## (010)-oriented Ti2HfCN2 surface (Imm2, No. 44), 8.7 Å thick
PBEsol results
surface energy: 1.61 J/m²

## (001)-oriented rutile-type SiO2 surface, 6.7 Å thick
PBEsol results
remark: doubtful: it includes the strain energy of another functional's geometry
surface energy: 3.28 J/m²
observed: SiO2 (phase not stated): mean surface energy = 0.2577 J/m² (powder, filler surface in air, sum of dispersion and polar components, gravimetric wetting measurement)

## (0001)-oriented Sr3GaN3 surface (P6_3/m, No. 176), 13.4 Å thick
PBE results
remark: doubtful: it includes the strain energy of another functional's geometry
surface energy: 0.47 J/m²

## (11-20)-oriented MgZnO2 surface (R3m, No. 160), 6.5 Å thick
rigid-ion Morse (force field) results
surface energy: 1.28 J/m²

## NaMgAs (P4/nmm), (100) surface, 10.9 Å film
PBEsol results
surface energy: 0.65 J/m²

## alpha-Al2O3 (R-3c), (0001) surface, 4.3 Å film
LDA results
remark: doubtful: it includes the strain energy of another functional's geometry
surface energy: 2.29 J/m²
observed: Al2O3 (R-3c): mean surface energy = 1 J/m² (from equilibrium with liquid nickel, sessile drop)

## (100)-oriented PtPdSi surface (I-4m2, No. 119), 4.0 Å thick
PBEsol results
remark: doubtful
surface energy: 1.59 J/m²

## (10-10)-oriented IrCo3Ru2 surface (P-3m1, No. 164), 4.5 Å thick
PBEsol results
surface energy: 2.91 J/m²